Calculated properties

Task: estimate the PBEsol on HSE06 geometries result for vanadium incorporated on the Si sublattice next to S incorporated on the C sublattice in 4H-CSi (4H polytype, charge +2, spin 1/2, on the quasi-cubic site of C and the quasi-cubic site of Si, about Cs symmetry, nucleus: V with 4 C at 1.88 to 2.33 Å, 1 S at 2.38 Å and 1 Si at 2.61 Å, part of the defect and with the most spin) (remark: transition-metal guests' couplings missed their lab check; the orbital term is left out, and may be large).
Answer: A_iso(⁵¹V) -96.1 MHz and ⁵¹V anisotropic hyperfine coupling constant b (A∥ = A_iso + 2b) -74.5 MHz